Simulation summary

PBEsol predicts that the neutral Si vacancy (site 2 of 2) in ScSi$_{2}$NbO$_{8}$ (I$\bar{4}$m2) (36-atom host supercell) has a mean outward relaxation of the nearest neighbours around the defect of -0.291 Å and a maximum change in position of a host atom of 0.619 Å.

r2SCAN gives AlInPAs (Pm) (remark: doubtful: it includes the strain energy of another functional's geometry) an enthalpy of mixing ΔH$_{mix}$ from the R3m end members In$_{2}$PAs and Al$_{2}$PAs of 13.57 meV per atom.

PBEsol gives the (1 0 0) facet of K$_{2}$Au$_{3}$ (Immm) (7.3 Å slab) a work function of 3.23 eV.

MACE-MPA-0+D3(BJ) (machine-learned potential) gives the neutral In vacancy in ordered In$_{0.25}$Ga$_{0.25}$Al$_{0.5}$P (P$\bar{4}$2m) (pure-element reservoirs, 32-atom supercell) an energy of formation of 2.99 eV.